Simulation summary

amorphous SiO2 with 4.1 OH per nm², reaction O-H* + Hf(NMe2)4 → O-Hf(NMe2)3* + HNMe2 (Hf(NMe2)4 = tetrakis(dimethylamido)hafnium) at a full inhibitor layer of 1,2,4-triazole (bound by triazole + OH* → C2H2N3* + H2O; 3.4 per nm²), less one molecule per cell,, 1.45 nm² cell, gas at 10 Pa / transition-state theory on rev-vdW-DF2//r2SCAN+rVV10 (remark: not checked against measurements; from a constrained structure, not a true saddle; one patch of a glass that a learned potential made; the slab has a lower form; with estimated vibrations) / log10 of the backward rate constant (s⁻¹) at 250 °C 12.1 / log10 of the reaction probability per surface collision at 250 °C 0.0
Si(100)-(2×1), with one H on each dimer atom, reaction Si-H* + Ru(cymene)(chd) → Si-Ru(cymene)(chd·H)* (Ru(cymene)(chd) = (1,3-cyclohexadiene)(p-cymene)ruthenium), 1.18 nm² cell, gas at 10 Pa / transition-state theory on r2SCAN+rVV10 (remark: this method missed its lab check on sticking probabilities; a lower path may exist; the path runs on past a lower product; the saddle covers only part of the step; with estimated vibrations) / log10 of the backward rate constant (s⁻¹) at 250 °C -1.1
OH-terminated amorphous HfO2 (6.7 OH nm⁻²), reaction [C2H5O]* + HfCl4 → Cl* + [C2H5O]HfCl3 at a full inhibitor layer of ethanol (bound by EtOH + OH* → C2H5O* + H2O; 5.9 per nm²), less one molecule per cell,, 1.19 nm² cell, gas at 10 Pa / transition-state theory on HSE06-D3(BJ)//r2SCAN+rVV10 (remark: not checked against measurements; from a constrained structure, not a true saddle; in the adsorbed product the ligand only bridges to the surface; one patch of a glass that a learned potential made; the top may be a constrained point on the way into the layer; with estimated vibrations) / log10 of the backward rate constant (s⁻¹) at 250 °C 2.1
clean TiN(100), reaction MoCl5 → MoCl4* + Cl* at a full inhibitor layer of 1,2,4-triazole (bound by triazole → C2H2N3* + ½ H2; 5.6 per nm²), less one molecule per cell,, 1.78 nm² cell, gas at 10 Pa / transition-state theory on rev-vdW-DF2//r2SCAN+rVV10 (remark: not checked against measurements; from a constrained structure, not a true saddle; its electronic state is in doubt; with estimated vibrations) / log10 of the backward rate constant (s⁻¹) at 400 °C 12.0
bare Co(0001) slab, reaction MoO2Cl2 → MoO2Cl* + Cl* at a full inhibitor layer of 3-hexyne (bound by hexyne → C6H9* + ½ H2; 3.4 per nm²), less one molecule per cell,, 1.47 nm² cell, gas at 10 Pa / transition-state theory on optB88-vdW//r2SCAN+rVV10 (remark: not checked against measurements; from a constrained structure, not a true saddle; the reference layer relaxed to a lower form; with estimated vibrations) / log10 of the backward rate constant (s⁻¹) at 400 °C 12.8 / log10 of forward reaction events per site per second at 400 °C, disregarding the reverse reaction 4.2
bare W(110) slab, reaction MoCl5 → MoCl4* + Cl* at a full inhibitor layer of isopropanol (bound by iPrOH → C3H7O* + ½ H2; 4.0 per nm²), less one molecule per cell,, 1.48 nm² cell, gas at 10 Pa / transition-state theory on rev-vdW-DF2//r2SCAN+rVV10 (remark: not checked against measurements; from a constrained structure, not a true saddle; its electronic state is in doubt; other bonds change too; the inhibitors move aside, over an unknown barrier; with estimated vibrations) / log10 of the backward rate constant (s⁻¹) at 400 °C 11.1
amorphous MoO3 with 4.1 OH/nm² (model of the native oxide on Mo), reaction [C2H3O2]* + Hf(NMe2)4 → NMe2* + [C2H3O2]Hf(NMe2)3* (Hf(NMe2)4 = tetrakis(dimethylamido)hafnium) at a full inhibitor layer of acetic acid (bound by AcOH + OH* → C2H3O2* + H2O; 4.1 per nm²), 1.46 nm² cell, gas at 10 Pa / transition-state theory on r2SCAN+rVV10 (remark: not checked against measurements; a lower path may exist; from a constrained structure, not a true saddle; one patch of a glass that a learned potential made; the reference layer relaxed to a lower form; with estimated vibrations) / log10 of the backward rate constant (s⁻¹) at 250 °C 11.9
wurtzite CoO(0001) with 5.7 bridging OH per nm² (a model of cobalt's native oxide), carrying the product of MoCl5 → MoCl4* + Cl*, reaction MoCl4* + H2 → MoHCl3* + HCl, 1.40 nm² cell, gas at 10 Pa / transition-state theory on HSE06-D3(BJ)//r2SCAN+rVV10 (remark: not checked against measurements; a lower path may exist; a spin crossing wasn't calculated; other bonds change too; the precursor's own reaction is doubtful) / log10 of the backward rate constant (s⁻¹) at 250 °C 4.5
OH-terminated amorphous Al2O3 (7.2 OH nm⁻²), reaction WF6 → WF5* + F* at a full inhibitor layer of bis(dimethylamino)dimethylsilane (bound by SiMe2(NMe2)2 + H* → SiC4H12N* + C2H7N; 1.8 per nm²), 1.11 nm² cell, gas at 10 Pa / transition-state theory on r2SCAN+rVV10 (remark: not checked against measurements; a product has no bond to the surface, and might desorb; a surface atom is drawn up, over an unknown barrier; from a constrained structure, not a true saddle; one patch of a glass that a learned potential made; other bonds change too; the slab has a lower form; the top may be a constrained point on the way into the layer; with estimated vibrations) / log10 of the backward rate constant (s⁻¹) at 400 °C -2.6
hydroxylated monoclinic ZrO2(-111), with 4.5 bridging OH per nm², reaction [C4H10O3P]H* + MoO2Cl2 → [C4H10O3P]MoO2Cl* + HCl at a full inhibitor layer of butylphosphonic acid (bound by BuPO3H2 + OH* → PC4H10O3* + H2O; 4.5 per nm²), 1.33 nm² cell, gas at 10 Pa / transition-state theory on HSE06-D3(BJ)//r2SCAN+rVV10 (remark: not checked against measurements; a chelated product may be lower; an unconfirmed saddle; the reference layer relaxed to a lower form; with estimated vibrations) / log10 of the backward rate constant (s⁻¹) at 400 °C 7.9
amorphous Si3N4 with surface densities of 4.3 NH2 and 4.3 NH per nm², reaction BuNH2 → C4H11N* (in which the surface's N-Si bond parts; BuNH2 = butylamine), 1.16 nm² cell, gas at 10 Pa / transition-state theory on optB88-vdW//r2SCAN+rVV10 (remark: r2SCAN+rVV10 missed its lab check on sticking probabilities; its edge-sharing tetrahedra may be unusually reactive; one patch of a glass that a learned potential made; other bonds change too; the slab has a lower form) / log10 of the backward rate constant (s⁻¹) at 250 °C -1.5
a-Si2N2O with NH2, OH and NH surface densities of 1.7, 3.4 and 3.4 nm⁻², reaction N-H* + BCl3 → N-BCl2* + HCl, 1.18 nm² cell, gas at 10 Pa / transition-state theory on HSE06-D3(BJ)//r2SCAN+rVV10 (remark: r2SCAN+rVV10 missed its lab check on sticking probabilities; its edge-sharing tetrahedra may be unusually reactive; one patch of a glass that a learned potential made; the adsorbed by-product has given its proton to another atom; the slab has a lower form; with estimated vibrations) / log10 of the backward rate constant (s⁻¹) at 250 °C 10.5
bare Ru(0001) slab, reaction MoCl5 → MoCl4* + Cl* at a full inhibitor layer of (dimethylamino)trimethylsilane (bound by SiMe3(NMe2) → SiC5H14N* + ½ H2; 1.9 per nm²), less one molecule per cell,, 1.57 nm² cell, gas at 10 Pa / transition-state theory on r2SCAN+rVV10 (remark: not checked against measurements; other bonds change too; with estimated vibrations) / log10 of the backward rate constant (s⁻¹) at 400 °C 6.4
bare Cu(111) slab, reaction C5H7O2* + H2 → Hacac + H* at a full inhibitor layer of acetylacetone (enol) (bound by Hacac → C5H7O2* + ½ H2; 2.7 per nm²), 1.48 nm² cell, gas at 10 Pa / transition-state theory on r2SCAN+rVV10 (remark: this method missed its lab check on layers' densities and losses) / log10 of the backward rate constant (s⁻¹) at 250 °C 9.2 / Arrhenius activation energy for desorption of the gaseous product at 250 °C 0.51 eV / log10 of the pre-exponential of the product desorption step in s⁻¹ at 250 °C 17.0 / decadic logarithm of the rate constant for release of the gaseous product from the surface in s⁻¹ at 250 °C 12.1 / log10 of the reaction probability per surface collision at 250 °C -7.2
Cu2O(100) model of the Cu native oxide, with 5.6 bridging OH sites per nm², reaction [C2H5O]* + MoCl5 → Cl* + [C2H5O]MoCl4 at a full inhibitor layer of ethanol (bound by EtOH + OH* → C2H5O* + H2O; 5.6 per nm²), less one molecule per cell,, 1.43 nm² cell, gas at 10 Pa / transition-state theory on HSE06-D3(BJ)//r2SCAN+rVV10 (remark: not checked against measurements; from a constrained structure, not a true saddle; in the adsorbed product the ligand only bridges to the surface; its electronic state is in doubt; other bonds change too; with estimated vibrations) / log10 of the backward rate constant (s⁻¹) at 400 °C 9.6
AlN(0001), with NH2 on three in four of the top Al atoms and NH3 on the rest, carrying the product of N-H* + RuO4 → N-RuO3(OH)*, reaction RuO3(OH)* + H2 → (RuO3(OH)·H2)* (with its H-H bond parted), 1.00 nm² cell, gas at 10 Pa / transition-state theory on rev-vdW-DF2//r2SCAN+rVV10 (remark: not checked against measurements; a higher saddle may lie on the way; a structure isn't fully relaxed; the polar slab has an unscreened field; the reference surface relaxed to a lower form; the surface rearranged as it relaxed) / log10 of the backward rate constant (s⁻¹) at 250 °C -9.5